Ir4GeSi3 [Pm]
functional: r²SCAN
interband ε2 (0.5 eV): 14
interband ε2 (0.75 eV): 8.0
interband ε2 (1 eV): 8.1
interband ε2 (1.25 eV): 7.5
interband ε2 (1.5 eV): 7.5
interband ε2 (2 eV): 7.9

La-Co compound La3Co [P6_3/mcm]
functional: r²SCAN
electrons outside the atoms per formula unit: 0.15

Tl2InI5 (thallium indium iodide) [Cm]
functional: r2SCAN+rVV10
mean Bader basin volume (Tl): 37.6 Å³
mean Bader basin volume (In): 19.7 Å³
mean Bader basin volume (I): 49.0 Å³

K3NaTc2O8 (potassium sodium technetium oxide) [C2/m]
functional: r2SCAN shifted to the HSE06 gap
onset of direct absorption at 10 per μm: 1.83 eV
efficiency of an ideal solar cell 0.5 μm thick by direct absorption: 23.1 %